| Crystal | Symmetry | Case | Method | Remark | Result | lab value |
|---|---|---|---|---|---|---|
| Zn$_{3}$CdS$_{3}$Se | No. 38 | - | RPBE | - | directionally averaged hole effective mass (harmonic mean) 0.367 m_e | - |
| Al$_{4}$SbPAs$_{2}$ | No. 6 | - | PET-OMAD-S (machine-learned potential) | - | speed of sound (longitudinal, polycrystalline) 5.514 km/s; isotropic aggregate V$_{S}$ 3.046 km/s; Debye characteristic temperature from elastic data 352.1 K | - |
| IrPtO$_{4}$ | No. 113 | (100) surface, film thickness 9.1 Å | DFT (LDA) | doubtful: it includes the strain energy of another functional's geometry | surface energy σ 2.17 J/m^2 | - |
| Ti$_{2}$TaNbSi$_{8}$ | No. 6 | - | MS2 | - | density of states N(E) averaged over approximately E$_{F}$ ± 0.4 eV 0.390 states/eV per atom | - |
| Mn3Al | Fm-3m | (110) surface, 4.0 Å film | DFT-PBE | not the ground state; doubtful: the cells may be in different spin or electronic states, so their differences needn't come from the stated change | surface energy σ 1.80 J/m^2 | - |
| Cs$_{3}$CoF$_{6}$ | No. 225 | (110) surface, film thickness 10.2 Å | DFT-HSE06 | not the ground state; doubtful: the run may have ended in a false, metastable or unconverged electronic or spin state | highest spin magnetic moment among all atomic sites 3.201 μB | - |
| Ta3NbC4 | P-6m2 | neutral Ta-on-Nb antisite, 32-atom cell | DFT-r2SCAN | - | average displacement of first-nearest-neighbor atoms away from the defect site -0.015 angstrom; largest displacement of a host atom 0.017 angstrom | - |
| HfMoO$_{5}$ | No. 31 | (100) surface, film thickness 3.8 Å | PET-MAD-S 1.6 (machine-learned potential) | - | surface energy σ 0.43 J/m^2 | - |
| tin monoxide | - | sheet | r²SCAN+rVV10 | doubtful: the cells may differ in a second way, such as a distortion that only some of them made, so their differences needn't come from the stated change | electron affinity 2.55 eV | - |
| CoNiGeSi | No. 11 | (001) surface, film thickness 17.8 Å | DFT-PBE | - | nearest-neighbor distance averaged over all atoms 2.297 angstrom; slab thickness d between the centres of the outermost atoms 16.62 angstrom; minimum nearest-neighbour distance 2.256 angstrom | - |
| rhombohedral Sb | R-3m | (10-11) surface, 3.6 Å film | optB86b-vdW | - | ionisation energy 5.02 eV | - |
| Ni$_{2}$Zn$_{2}$SbAs | No. 99 | point defect $\mathrm{Ga_{As}}$, sublattice concentration 1/4 | DFT-r2SCAN | doubtful: it includes the strain energy of another functional's geometry | substitution energy E$_{sub}$ -0.44 eV | - |
| barium nickel tantalate | No. 164 | - | r²SCANh | - | calculated maximum gap around the Fermi energy 4.355 eV; calculated HOMO-LUMO energy gap ΔE$_{HL}$ 4.355 eV; highest spin magnetic moment among all atomic sites 1.734 μB | - |
| trigonal tellurium | - | (10-11) surface, film thickness 17.9 Å | revTPSS | - | work function Φ 5.24 eV | Te (P3121): work function 5 eV (photoelectric) |
| Pb$_{4}$SSe$_{3}$ | No. 47 | point defect $\mathrm{S_{Se}}^{0}$ (site 1 of 2), relative to the pure elements, supercell of 32 atoms | DFT-r2SCAN | doubtful: it includes the strain energy of another functional's geometry | formation energy E$_{f}$ -0.05 eV | - |
| Bi$_{2}$Sb$_{2}$SeTe$_{5}$ | - | point defect $\mathrm{v_{Te}}^{0}$ (next to 2 Bi and 1 Sb) in a sheet, relative to the pure elements, supercell of 20 atoms | PET-OMat-S (machine-learned potential) | - | formation energy E$_{f}$ 1.30 eV | - |
| corundum (alumina) | - | - | r²SCAN+D4 | doubtful: it includes the strain energy of another functional's geometry | formation energy -3.42 eV per atom | formation enthalpy -1675.7 kJ/mol (corundum, single crystal, 298.15 K, combustion calorimetry) |
| Zr$_{2}$O$_{2}$STe | No. 4 | (100) surface, film thickness 17.4 Å | HSE06@PBE | - | calculated band gap 2.11 eV | - |
| indium(III) telluride | No. 166 | sheet, 2 layers thick | PBE+D3(BJ) | - | density of states N(E) averaged over approximately E$_{F}$ ± 0.2 eV 0.361 states/eV per atom | - |
| Ir$_{2}$GaPb | No. 187 | - | PET-OMat-S (machine-learned potential) | - | V/N 19.3 Å3/atom | - |
| 2H-tantalum disulfide | - | sheet, layer number N = 1 | PBE+D3(BJ) | - | cleaving energy 0.53 J/m^2 | - |
| InGa$_{2}$AlO$_{6}$ | No. 146 | point defect $\mathrm{Sn_{In}}$, sublattice concentration 1/4 | DFT-PBEsol | - | lattice constant a 5.086 angstrom; unit-cell parameter c 13.62 angstrom; ⟨d$_{NN}$⟩ (dopant site, 6-fold coordination) 2.169 angstrom; relative change in mean atomic volume 0.913 % | - |
| rutile MoO2 | P42/mnm | (001) surface, 4.8 Å film | DFT-PBEsol | - | work function Φ 2.97 eV | MoO2 (P21/c): work function 5.9 eV (photoemission spectroscopy) |
| LiAgCl2 | P4/mmm | (110) surface, 13.3 Å film | DFT-PBEsol | - | nearest-neighbor distance averaged over all atoms 2.598 angstrom; slab thickness d between the centres of the outermost atoms 11.05 angstrom; minimum nearest-neighbour distance 2.455 angstrom | - |
| Ta$_{2}$NbCr$_{3}$N$_{6}$ | No. 157 | - | PET-OMat-S (machine-learned potential) | - | V/N 12.0 Å3/atom | - |
| CdHgTe2 | P-4m2 | - | DFT-r2SCAN | - | lattice constant a 4.650 angstrom; unit-cell parameter c 6.550 angstrom | - |
| TiVMnFe | No. 99 | - | PET-OMat-S (machine-learned potential) | - | V/N 12.4 Å3/atom | - |
| MgZnSe$_{2}$ | No. 123 | (110) surface, film thickness 8.2 Å | DFT-PBEsol | - | calculated band gap 0.00 eV | - |
| PdNiZn$_{2}$ | No. 47 | - | DFT-PBEsol | - | density of states N(E) averaged over approximately E$_{F}$ ± 0.4 eV 0.326 states/eV per atom | - |
| La$_{3}$ScGe$_{3}$ | No. 187 | - | PET-OMAD-S (machine-learned potential) | doubtful: it relaxed to a cell whose proportions differ from the given one's by over 8% | G$_{H}$ 22.75 GPa; VRH-averaged elastic modulus E 60.02 GPa; elastic constant C$_{11}$ 103.7 GPa; elastic constant C$_{12}$ 61.09 GPa; elastic constant C$_{13}$ 43.54 GPa; elastic constant C$_{33}$ 49.79 GPa | - |
| MgZnF$_{4}$ | No. 109 | - | r²SCAN+D4 | doubtful | directionally averaged hole effective mass (harmonic mean) 2.938 m_e | - |
| Hf4InAlC2 | P-6m2 | - | DFT-PBE | - | density of states N(E) averaged over approximately E$_{F}$ ± 0.4 eV 0.302 states/eV per atom | - |